DFT results

## CsRbMnCl4Br2 (I-4m2)
HSE06 results
crystallographic density D_x: 3.348 g/cm³
average nearest-neighbor distance ⟨d_NN⟩: 2.637 angstrom
lattice parameter along the a axis: 7.454 angstrom
length of lattice vector c: 10.26 angstrom
mean bond length between the Rb site and its 12 nearest neighbours: 3.706 angstrom